{"formula": "Mn4SnSb3", "sg": "P-6m2", "xc": "DFT (r2SCAN)", "mean density of states in a window of roughly ±0.4 eV centred on E_F [states/eV per atom]": 0.406, "spin polarization P close to the Fermi level [%]": 10.53, "maximum site-projected spin moment [Bohr magnetons]": 3.944}